DFT results

DFT-r2SCAN run on Si vacancy with added H near the interface of nitrided SiO2 on 4H-SiC(11-20), 2.2 Å into the 4H-SiC from interface 1 (remark: one site in one model; shallow levels aren't counted; the passivant doesn't stay bonded at the defect; the defect moves or rebonds away from this site; includes a wider rearrangement of the stack; its rebonding leaves an atom further out short of a bond; its depth differs with its charge; a broken-symmetry spin state) finished: q(EF = E_VBM), 4H-SiC = 3 e, q at EF = E_CBM (4H-SiC) = -3 e
HISS run on H interstitial near the Al₂O₃/4H-SiC(0001) interface, 3.8 Å into the amorphous Al2O3 from interface 2, the C face, (000-1), of 4H-SiC against Al2O3, bonded to 2 O at charge +1, bonded to 1 O at charge -1 (remark: one site in one model; shallow levels aren't counted; includes a wider rearrangement of the stack; involves a charge that breaks a bond of the interface's own; the H stays a proton, with its electrons on the stack's own atoms) finished: q(EF = E_VBM), 4H-SiC = 1 e, q at EF = E_CBM (4H-SiC) = -1 e